When Ag2CdSiS4 [Pmn21] (+1.2% shear strain between [010] and [100]) is calculated with PET-OMAD-S (machine-learned potential) (remark: without LO-TO splitting), the highest optical phonon frequency at Γ is 511 1/cm.
We ran DFT-HSE06 on HgCd2S2Te [Imm2] (+3% equibiaxial strain in (010)) and found that its calculated smallest direct gap is 0.902 eV, its energy difference ΔE with respect to the unstrained lattice is 13.39 meV/atom and its half-trace of the in-plane stress tensor (compression negative) is 2.481 GPa.
We ran optB88-vdW on MgGeSbAsO8 [Cm] and found that its cell volume per atom is 12 Å³/atom.
We ran PET-OMAD-S (machine-learned potential) on Cu8Ag [I4/mmm] and found that its formation energy per atom is 0.0 eV atom⁻¹.
We ran DFT-r2SCAN on RbCaIrH6 [F-43m] and found that its static dielectric constant κ is 13.
When ZnCuIrZr [I-4m2] (using the ZrIrPtZn cell parameters) is calculated with BEEF-vdW, the calculated band gap is 0.0 eV.
When Y2La2GePTe2 [P2/m] is calculated with DFT-HSE06, the N(E) within ~0.4 eV of E_F is 0.261 states/eV per atom, the arithmetic mean of the Voigt and Reuss shear moduli is 40.54 GPa, the Young's modulus (Voigt–Reuss–Hill average) is 100.8 GPa, the maximum phonon frequency at Γ (simulation cell) is 266.8 1/cm, the enthalpy of mixing ΔH_mix from the P2/m end members La4GePTe2 and Y4GePTe2 is 27.48 meV/atom and the VRH Poisson's ratio is 0.243.
When ScNbV2P2 [I4mm] is calculated with DFT-PBEsol (remark: without LO-TO splitting), the highest optical phonon frequency at Γ is 393 1/cm.
When GaInTe [P3m1] (+2% uniaxial deformation along [0001]) is calculated with HISS+SOC, the calculated band gap is 0.0 eV.
We ran DFT-PBEsol on InAlO3 [P63/mmc] (remark: without LO-TO splitting) and found that its highest optical phonon frequency at Γ is 757 1/cm.
We ran DFT-r2SCAN on 211 MAX phase vanadium aluminum carbide (-3% strain along the [11-20] axis, no transverse cell relaxation) and found that its softest optical mode frequency at q = 0 (negative if unstable) is 114.8 1/cm.
When HfZr3Sn2N2 [P3m1] is calculated with DFT-PBEsol, the softest optical mode frequency at q = 0 (negative if unstable) is 64.50 1/cm, the phonon resistivity ρ_ph perpendicular to c at T = 300 K is 12.32 μΩ-cm, the phonon contribution to the c-axis resistivity at 300 K is 42.48 μΩ-cm, the electron-phonon coupling constant λ is 0.407 and the electron mean free path λ (300 K) is 8.052 nm.
We ran DFT-r2SCAN on Hg5Ir2 [C2/m] (using the Ir2Ag5 cell parameters) and found that its softest optical mode frequency at q = 0 (negative if unstable) is 60.05 1/cm.
When CoPtAl5 [Cm] is calculated with DFT-PBEsol, the room-temperature resistivity is 16 μΩ-cm.
When Cu2SiSeS3 [P1] is calculated with DFT-PBEsol, the formation energy per atom is -0.3 eV atom⁻¹.
We ran DFT-PBEsol on CeAg2CsCl6 [R3] and found that its bulk elastic modulus is 28 GPa.
We ran DFT (LDA) on Bi2S2Se [R-3m] (-0.8% uniaxial deformation along [1-100]) and found that its calculated smallest direct gap is 0.651 eV.
We ran DFT-PBEsol on L12 Rh3Ta (-1.2% uniaxial deformation along [001]) and found that its calculated band gap is 0.0 eV.
When MnSnAl [P42/mmc] is calculated with AM05, the N(E) within ~0.2 eV of E_F is 0.701 states/eV per atom, the spin polarization around the Fermi energy is 0.05 % and the maximum atom-resolved spin moment is 1.511 μB.
We ran r2SCAN+rVV10 on W4Se5Te3 [P3m1] (+1% uniaxial strain along [1-100]) (remark: without LO-TO splitting) and found that its highest optical phonon frequency at Γ is 299 1/cm.
When AlAu2Y [Fm-3m] (using the YAu2In cell parameters) is calculated with DFT-PBEsol, the N(E) within ~0.2 eV of E_F is 0.442 states/eV per atom and the average v_F is 7.846 10⁵ m/s.
When AlZnPdRh [P4mm] (-1.5% uniaxial deformation along [110]) is calculated with SOGGA, the cell volume per atom is 13 Å³/atom.
When CsPdI3 [C2/m] is calculated with DFT-PBEsol (remark: without LO-TO splitting), the highest optical phonon frequency at Γ is 223 1/cm.
When Ni7Ag [Fm-3m] (on the lattice of Pd7Ag) is calculated with DFT-r2SCAN, the spin polarization around the Fermi energy is -76.78 % and the maximum atom-resolved spin moment is 0.910 μB.